DFT results

Crystal & Space group & System & Method & Traction (at a rigid opening of 2.2 Å) [GPa] \\
\hline
hexagonal ruthenium & #194 & (0001) cleavage with Nb replacing Ru atoms at the fracture plane, 3.95 Nb atoms/nm² (1 per 4 primitive surface cells), charge-neutral supercell, cleaved between atomic layers 2.13 Å apart & r²SCAN & 7.87 \\